Calculated properties

formula; system; theory; remark; segregation energy from a substitutional site in bulk TiSi2 (negative if bound) [eV]
cobalt substituted for silicon at the (131) twin boundary in C54-structured TiSi2; substituting on the most open Si site, one solute atom per 0.73 nm², with a the shortest axis and c the longest; r2SCAN; not checked against measurements; -1.22